Calculated properties

PBEsol ΔSCF on r²SCAN+rVV10 geometries gives an F atom (in F4W; bonded to W; one of 3 alike) of the adsorbed product of the step WF5* → WF4* + F* (earlier: WF6 dissociates at its bond to F) on bare wurtzite ZnO(10-10) (coverage 0.75 per nm²) (remark: not checked against measurements; the product may have lower forms; less sure, as electrons probably drifted into a level that the hole pulls down) a core-level F 1s binding-energy shift (relative to F bonded to W in gaseous WF6) of -2.94 eV.